orthorhombic TiCoP [Pnma, no. 62] was studied in HSE06 with spin–orbit coupling, where its intrinsic carrier conc. (T = 300 K) equals 2.3e+20 per cm³, its intrinsic carrier conc. (T = 600 K) equals 3.6e+20 per cm³ and its intrinsic carrier conc. (T = 900 K) equals 5.7e+20 per cm³.